| Compound | Symmetry | Method | E_f [eV per atom] |
|---|---|---|---|
| orthorhombic TaRh2B2 | Imm2 | DFT (r2SCAN) | -0.61 |
| TlTaF6 | R-3 | DFT (r2SCAN) | -3.18 |